Computed values

r²SCAN+rVV10 shifted to the HSE06 gap gives Rb2S3V in Cmcm, no. 63 a computed onset–gap separation (E_onset − E_gap) of 0.08 eV, an energy at which direct absorption first reaches 10 per micrometre of 2.15 eV, a coefficient of direct absorption for 589 nm light of 5.9 per μm and a maximum theoretical PV efficiency for a 0.5-micrometer-thick absorber (direct absorption only) of 21.5 %. r²SCAN+rVV10 shifted to the HSE06 gap predicts that AgBr6CeCs in P-31c, no. 163 has a computed onset–gap separation (E_onset − E_gap) of 0.11 eV, an energy at which direct absorption first reaches 10 per micrometre of 2.07 eV, a coefficient of direct absorption for 589 nm light of 21 per μm and a maximum theoretical PV efficiency for a 0.5-micrometer-thick absorber (direct absorption only) of 15.0 %.